First-principles data

clean (0001) surface of ruthenium, H2O adsorbed on a full inhibitor layer of butyl(dimethylamino)dimethylsilane (bound by SiMe2(nBu)(NMe2) → SiC8H20N* + ½ H2; 1.9 per nm²), lateral cell area: 1.57 nm² | transition-state theory on r2SCAN+rVV10 (remark: this method missed its lab check on layers' densities and losses) | activation energy for molecular desorption from the Arrhenius equation at 250 °C 0.34 eV | log10 of the prefactor of molecular desorption in s⁻¹ at 250 °C 15.7 | log10 of the rate coefficient for molecular desorption in s⁻¹ at 150 °C 11.6 | log10 of the rate coefficient for molecular desorption in s⁻¹ at 250 °C 12.4 | log10 of the rate coefficient for molecular desorption in s⁻¹ at 350 °C 12.9
TiN(111), with a full layer of O in the places of the next N, and H on one O in three, bis(tert-butylimido)bis(dimethylamido)molybdenum adsorbed, 1.62 nm² cell | transition-state theory on rev-vdW-DF2//r2SCAN+rVV10 (remark: not checked against measurements) | activation energy for molecular desorption from the Arrhenius equation at 250 °C 1.14 eV | log10 of the rate coefficient for molecular desorption in s⁻¹ at 150 °C 6.8 | log10 of the rate coefficient for molecular desorption in s⁻¹ at 250 °C 9.5 | log10 of the rate coefficient for molecular desorption in s⁻¹ at 350 °C 11.2 | log10 of the rate coefficient for molecular desorption in s⁻¹ at 450 °C 12.4
amorphous HfO2 with 6.7 OH per nm², H2O adsorbed on a full inhibitor layer of benzotriazole (bound by benzotriazole + OH* → C6H4N3* + H2O; 4.2 per nm²), 1.19 nm² cell | transition-state theory on ωB97M-V//r2SCAN+rVV10 (remark: r2SCAN+rVV10 missed its lab check on layers' densities and losses; one patch of a glass that a learned potential made) | activation energy for molecular desorption from the Arrhenius equation at 250 °C 0.98 eV | log10 of the rate coefficient for molecular desorption in s⁻¹ at 150 °C 4.9 | log10 of the rate coefficient for molecular desorption in s⁻¹ at 250 °C 7.2 | log10 of the rate coefficient for molecular desorption in s⁻¹ at 350 °C 8.7 | log10 of the rate coefficient for molecular desorption in s⁻¹ at 450 °C 9.7
amorphous Al₂O₃ surface bearing 7.2 OH groups per nm², MoCl5 adsorbed on a full inhibitor layer of trimethoxy(phenyl)silane (bound by SiPh(OMe)3 + H* → SiC8H11O2* + CH4O; 1.8 per nm²), less one molecule per cell,, lateral cell area: 1.11 nm² | transition-state theory on optB88-vdW//r2SCAN+rVV10 (remark: not checked against measurements; one patch of a glass that a learned potential made; the slab has a lower form; with estimated vibrations) | activation energy for molecular desorption from the Arrhenius equation at 400 °C 1.71 eV | log10 of the rate coefficient for molecular desorption in s⁻¹ at 250 °C 1.7 | log10 of the rate coefficient for molecular desorption in s⁻¹ at 400 °C 5.4 | log10 of the rate coefficient for molecular desorption in s⁻¹ at 550 °C 7.7